Calculated properties

An O atom (bonded to 1 Ga and 4 Zn; to 4 Zn without the defect; 3.32 Å from the defect) at an O vacancy (charge 0; the missing O was bonded to 4 Zn; nearest metals Zn at 1.5 Å, Zn at 1.6 Å, Zn at 1.9 Å, Zn at 2.2 Å and Zn at 3.1 Å) in amorphous Ga-Zn oxide (Ga:Zn = 1:2) was studied in r²SCAN (remark: not checked against measurements; a learned potential made the glass; with the core hole its sign may differ), where its initial-state O 1s binding-energy shift (relative to its element's mean in the defect-free film) equals 0.14 eV and its initial-state O 1s binding-energy shift (relative to the same atom without the defect) equals 0.04 eV.
Within r²SCAN, an O atom (bonded to 1 In and 3 Ga; 3.08 Å from the defect) at interstitial H (charge +1; as a hydroxyl; nearest metals Zn at 2.5 Å, In at 2.7 Å, Zn at 2.7 Å, In at 2.8 Å and Ga at 3.1 Å) in amorphous In-Ga-Zn-O (In:Ga:Zn = 2:3:1) (remark: not checked against measurements; a learned potential made the glass; includes a lasting rearrangement of the glass; without the cell's charged background, about 0.2 eV higher per unit of positive charge; with the core hole its sign may differ) is found to have an initial-state O 1s binding-energy shift (relative to its element's mean in the defect-free film) of 0.93 eV and an initial-state O 1s binding-energy shift (relative to the same atom without the defect) of 0.13 eV.
the gas-phase reaction Ru(C2H5)Cp(CO)2 + cyclo[OSiH2OSiH2OSiH2OSiH2] → Ru(OSiH2OSiH2OSiH2OSiH2CH2CH3)Cp(CO)2 (second reactant: a molecular model of a siloxane ring of four Si; surface modeled: silica) was studied in transition-state theory with Eckart tunneling on ωB97M-V//ωB97X-D3(BJ) (remark: not checked against measurements), where its log10 of the rate constant in cm³ molecule⁻¹ s⁻¹ (100 °C, high-pressure limit) equals -48.2, its log10 of the rate constant in cm³ molecule⁻¹ s⁻¹ (200 °C, high-pressure limit) equals -41.6 and its log10 of the rate constant in cm³ molecule⁻¹ s⁻¹ (300 °C, high-pressure limit) equals -37.3.
Within r2SCAN+rVV10, a Co atom (in C5H5Co; bonded to 5 C, and to 3 O of the surface) of the adsorbed product of the step O-H* + CoCp2 → O-Co(C5H5)* + CpH on hydroxylated α-Al2O3(0001), with 15.3 bridging OH per nm² (coverage 0.73 per nm²) (remark: the program warned about the relaxation's electronic state; the product may have lower forms) is found to have a shortest bond length Co-C of 2.17 Å, a longest bond length Co-C of 2.32 Å, a shortest bond length Co-O (to the surface) of 1.90 Å, a longest bond length Co-O (to the surface) of 2.22 Å and a height above the adsorbate-free surface's top heavy atom of 1.5 Å.
An O atom (bonded to 2 In and 1 Ga at 1.80 to 2.26 Å) in amorphous In-Ga-Zn oxide (In:Ga:Zn = 3:2:1) (defect-free, quenched sample 6) was studied in r2SCAN with semicore states (remark: such values missed their lab check; a learned potential made the glass), where its quadrupole coupling C_Q of ¹⁷O equals 5.33 MHz.
Within binary-encounter-Bethe (BEB) theory on G0W0 levels//ωB97X-D3(BJ), gaseous GeCl3Br (name: bromotrichlorogermane) (remark: not checked against measurements) is found to have an electron-impact ionization rate coefficient (Maxwellian electrons, kT = 2 eV) of 2.8e-16 m³/s, an electron-impact ionization rate coefficient (Maxwellian electrons, kT = 3 eV) of 2.9e-15 m³/s, an electron-impact ionization rate coefficient (Maxwellian electrons, kT = 5 eV) of 2.2e-14 m³/s and an electron-impact ionization rate coefficient (Maxwellian electrons, kT = 10 eV) of 1.2e-13 m³/s.
Ir on Cd's site in zinc-blende CdS (F-43m) (with the pure elements as reservoirs) was studied in rev-vdW-DF2 with HSE06 band edges (remark: not checked against measurements), where its formation energy with Fermi level in mid gap equals 3.30 eV and its most stable charge with Fermi level in mid gap equals 1 e.
Within HSE06 on r2SCAN+rVV10 geometries, zinc blende AlN with Ca on 16.7% of the cation sites and Ge on 16.7% of the cation sites (stress-free, one quasi-random Al32Ca8Ge8N48 cell) (remark: not checked against measurements) is found to have an energy relative to the wurtzite phase of 55.7 meV per formula unit.
Within r2SCAN+rVV10, (0001)-oriented wurtzite Zn0.67Mg0.33O between short-circuited nitrogen-terminated HfN(111) electrodes (8-cation-layer film, minority cations ordered in zigzag chains, NaCl-type HfN electrodes strained to the film's lattice, monodomain, sharp interfaces) (remark: not checked against measurements; an electrode reconstructed) is found to have an out-of-plane strain in the film's middle (relative to the bulk at the same in-plane lattice) of -0.2 %.
polar orthorhombic (Pca21) HfO2 with Sr on 6.25% of the cation sites and Ta on 12.5% of the cation sites (stress-free, one quasi-random Hf26Ta4Sr2O64 cell, single domain, axis 1 the long one and 3 along the polarization as counted from fluorite) was studied in r²SCAN (remark: not checked against measurements), where its elastic constant C11 equals 303 GPa, its elastic constant C22 equals 382 GPa, its elastic constant C33 equals 390 GPa, its elastic constant C23 equals 129 GPa, its elastic constant C13 equals 93 GPa and its elastic constant C12 equals 119 GPa.
a Ge dangling bond (backed by two Si and one Ge) with added OH near the interface of SiO2 on relaxed Si0.5Ge0.5(001) (d_int = 0.9 Å (in Si0.5Ge0.5, from interface #1)) was studied in r²SCAN (remark: one site in one model; shallow levels aren't counted; a lower structure may be missing), where its stable charge across the gap of Si0.5Ge0.5 equals 0.00 e.
Within r²SCAN, vacancy-mediated migration of platinum in NbSi2 (P6222) (substitutional on the Nb site, paired with V_Nb) (remark: this method missed its lab check; an upper bound) is found to have an activation energy of diffusion at a fixed vacancy concentration of 4.49 eV.
Within rev-vdW-DF2, F out-diffusion at the stepped Mo(321) surface (most weakly bound atom of a 10.8 atoms/nm² F adlayer (6 per cell), the rest remaining adsorbed, from its most stable site at a depth of 2.15–4.3 Å to its most stable subsurface site within 2.15 Å of the surface) (remark: not checked against measurements) is found to have an overall barrier (without zero-point energy) of 0.32 eV, a zero-point correction to the barrier of -0.03 eV and a rate prefactor (300 °C) of 8.3e+12 s⁻¹.
the reaction CH3CHCH3* → CH3CHCH2* + H* on N/Ti-terminated TiN(100) was studied in harmonic transition-state theory on optB88-vdW//rev-vdW-DF2 (remark: the same calculation in rev-vdW-DF2 missed its lab check on barriers), where its log10 of the forward rate constant in s⁻¹ (200 °C) equals 1.7, its log10 of the forward rate constant in s⁻¹ (300 °C) equals 3.7, its log10 of the forward rate constant in s⁻¹ (400 °C) equals 5.2 and its log10 of the backward rate constant in s⁻¹ (300 °C, per site at unit coverages) equals 8.0.
The 28 Zn atoms in amorphous In-Ga-Zn-O (In:Ga:Zn = 2:1:2) (defect-free, melt-quenched sample 5) was studied in r2SCAN with semicore states (remark: such values missed their lab check; a learned potential made the glass), where its mean size of the quadrupole coupling C_Q of ⁶⁷Zn (over all) equals 21.7 MHz, its mean size of the quadrupole coupling C_Q of ⁶⁷Zn (over the 23 bonded to 4 O) equals 23.2 MHz and its mean size of the quadrupole coupling C_Q of ⁶⁷Zn (over the 5 bonded to 5 O) equals 14.8 MHz.
Within GGA-PBEsol, polar Pca2₁ ZrO2 with cation-site fractions of 6.25% Ca and 12.5% Nb (mechanically free, single Zr26Nb4Ca2O64 SQS, monodomain, long axis as 1, polarization as 3, sign of P taken from the fluorite reference) (remark: not checked against measurements) is found to have a piezoelectric constant d33 of -1.4 pm/V, a piezoelectric constant d31 of -3.7 pm/V, a piezoelectric constant d32 of -3.2 pm/V, a piezoelectric constant d15 of -2.3 pm/V, a piezoelectric constant d24 of 14.9 pm/V and a piezoelectric constant d33,f of a clamped film (along c) of -3.62 pm/V.
Within PBEsol ΔSCF on r2SCAN+rVV10 geometries, a surface Co atom (bonded to 7 Si, and to Ti of the adsorbate; 0.7 Å below the adsorbate-free surface's top heavy atom) beside intact adsorbed Ti(OMe)4 on adsorbate-free CoSi2(111) cut to expose an intact Si-Co-Si sandwich layer (adsorption density 0.91 nm⁻²) (remark: its lab check passed, but had no case like this; its calibration, in a metal, may not carry over) is found to have a core-level Co 2p3/2 binding energy (from the Fermi level, calibrated to one measured line) of 778.86 eV.
An ordered monolayer of the amine C6H7N (R-NH2 → RNH2*, R = phenyl) on clean Cu(110) (packing density 3.19 molecules/nm², 2 per supercell) was studied in optB88-vdW on rev-vdW-DF2 geometries (remark: not checked against measurements; noisy by about 0.05 eV), where its work function of the uncoated surface equals 4.76 eV.
Within PBEsol on r2SCAN geometries, vacancy-mediated migration of indium in MoP (P-6m2) (substitutional on the Mo site, paired with V_Mo) (remark: not checked against measurements; a structure wasn't relaxed in its final electronic state; a saddle isn't fully relaxed; activation energies built on it missed their lab check) is found to have a migration barrier (within the (001) plane) of 4.11 eV, a upper bound on the migration barrier (in all three dimensions) of 4.62 eV and a top of the highest hop in which the guest moves (above the lowest guest-vacancy pair) of 0.63 eV.
Nb_Si in beta-Si3N4 (P63/m) (charge 0, spin 1/2, about Cs symmetry, nucleus: Si with 4 N at 1.71 to 1.76 Å, 3.0 Å from the atom with the most spin, mean of 2 alike) was studied in PBEsol on HSE06 geometries (remark: the isotropic part lacks core polarization), where its isotropic ²⁹Si hyperfine coupling a equals -19.8 MHz and its axial ²⁹Si hyperfine coupling b (A∥ = a + 2b) equals 0.68 MHz.
Within r2SCAN+rVV10, a 2-atom Sn nanocluster on the CH3-capped Si(111) surface, one CH3 per top Si atom (lowest-energy flat-lying configuration) is found to have a shortest Sn-Sn distance within the cluster of 2.76 Å, a shortest distance to a surface H atom of 3.05 Å, a net Bader charge on the cluster of 0.04 e, a net Hirshfeld spin moment on the cluster of 1.8 μB and an adhesion energy against the free cluster frozen in this shape (positive if bound) of 0.31 eV.
Within harmonic transition-state theory on optB88-vdW//rev-vdW-DF2, the decomposition of Al(C2H5)3* to Al(C2H5)2* + C2H5* on Cl-covered Al/Co-terminated CoAl(110) at 4.4 Cl/nm² (slab area 0.91 × 10⁻¹⁴ cm² per cell) (remark: the same calculation in rev-vdW-DF2 missed its lab check on clean surfaces' barriers; the layer rearranges into a higher form than its reference, and a lower one may exist; an adsorbed state may be short-lived; it may split as it lands; the saddle has no imaginary mode on a rigid slab; may be too fast, as any rise to the separated fragments isn't counted) is found to have a log10 of the forward rate constant in s⁻¹ (200 °C) of 10.0, a log10 of the forward rate constant in s⁻¹ (300 °C) of 10.3 and a log10 of the forward rate constant in s⁻¹ (400 °C) of 10.6.
a c-ZrO2 (111) slab in vacuum (Fm-3m, 5 cation layers) (45 Å² surface cell, 1 HF added to each of the top and bottom faces) was studied in r2SCAN+rVV10 (remark: not checked against measurements; the film left that phase as it relaxed, and what it became depends on the search), where its mean bond length of OH bound to 2 cations (at the surface) equals 2.31 Å and its mean Bader charge of OH bound to 2 cations (at the surface) equals -0.72 e.
the first intermediate (IM1) of the aqueous Si(OH)3-Ge(SiH3)3 + HF reaction (Si–Ge cleavage, SiGe cluster model) (3 further explicit waters, etchant at 1 mol/L, associative path; at this point: adduct) was studied in ωB97M-V/SMD//B3LYP-D4, where its Si-Ge Wiberg bond order (bond to the leaving group) equals 0.81, its intrinsic atomic orbital charge on the central Si equals 1.63 e, its intrinsic atomic orbital charge on the leaving Ge equals -0.38 e and its Si-F Wiberg bond order (new bond) equals 0.46.